DFT results

1. CuMgO2 (#67): DFT (r2SCAN) closest Cu–O contact distance 1.95 Å, closest Mg–O contact distance 2.06 Å
2. AgInGeS4 (#82): r²SCAN+rVV10 closest Ge–S contact distance 2.22 Å, closest In–S contact distance 2.48 Å, closest Ag–S contact distance 2.53 Å
3. CsFeI3 (C2/c): r²SCAN+U+rVV10 closest Fe–I contact distance 2.81 Å, closest Cs–I contact distance 4.03 Å
4. LiTiO<sub>5</sub>As (Pnma, no. 62): DFT (r2SCAN) closest As–O contact distance 1.68 Å, closest Ti–O contact distance 1.71 Å, closest Li–O contact distance 2.02 Å